DFT results

crystal, space group, case, method, remark, result
Hf2BN (100), Cmcm, 8.3 Å film, DFT (r2SCAN), -, γ_surf 2.8 J/m2
Sc6Ge2PTe3, C2/m, -, DFT (PBEsol), -, formation energy from the elements -1.2 eV per atom
SrLaCoH6, F-43m, "neutral Co vacancy, 36-atom cell", hybrid DFT (HSE06), doubtful, total magnetization of the cell 5 μ_B
CaAu2GaAl, P4/nmm, "neutral Ga vacancy defect, 30-atom cell, from the pure elements", SevenNet-0 (machine-learned potential), -, formation enthalpy 0.9 eV
Rh4Pt5Zn (110), P4/mmm, 7.7 Å film, r2SCAN+SOC, -, electronic density of states near the Fermi level (within about 0.2 eV) 1.427 states/eV per atom
Li2CN2, I4/mmm, "(100) surface, 5.5 Å film", DFT (PBEsol), -, ionisation energy 4.9 eV
Ca3PdCu, P21/m, -, PET-MAD-S 1.6 (machine-learned potential), -, average volume per atom 26 Å3/atom
GaPt3Ag12, Im-3m, -, PET-MAD-S 1.6 (machine-learned potential), -, G_VRH 31.83 GPa; E_VRH 86.54 GPa; maximum zone-centre vibrational frequency of the computational cell 169.8 cm⁻¹; mixing energy relative to PtAg3 and GaAg3 in the Pm-3m structure -13.19 meV per atom; ν_H 0.359; aggregate compressional wave velocity V_P 3.469 km s⁻¹